Within GW (G0W0 from PBEsol), GaAl5N6 (gallium aluminum nitride) (space group P31m) (+2% (11-20) biaxial strain) is found to have a calculated direct gap Eg,dir of 4.878 eV. Within MACE-MPA-0 (machine-learned potential), ZrWSn2S8 (zirconium tungsten tin sulfide) (space group C2/m) is found to have a K0 of 38 GPa. Within LDA, CoNiB2 (space group Pmn21) is found to have an average DOS within approximately ±0.2 eV of the Fermi level of 0.468 states/eV per atom. wurtzite HgTe ((11-20)-plane biaxial strain: +1.5%, cell clamped out of plane) was studied in PET-MAD-S 1.6+D3(BJ) (machine-learned potential), where its strain energy per atom equals 4.657 meV/atom and its mean in-plane stress σ∥ (positive = tensile) equals 1.347 GPa. Rb3CuO2 (rubidium copper oxide) (space group P21/c) (+6.75% shear, axes [100] and [010]) was studied in PET-MAD-S 1.6 (machine-learned potential), where its strain energy per atom equals 4.034 meV/atom and its shearing stress (τ) equals 0.802 GPa. In3GaN3Sb (space group Pm) was studied in vdW-DF-C09, where its ΔHf equals 0.04 eV per atom. Within HSE06@PBE, YGe2SbTe5 (space group P3m1) (1 GPa) is found to have a calculated VBM–CBM gap of 0.69 eV. Within PET-OMat-S (machine-learned potential), MnCu7Sb4 (space group Amm2) (+1% uniaxial strain along [001]) is found to have an atomic volume of 16.7 Å3/atom.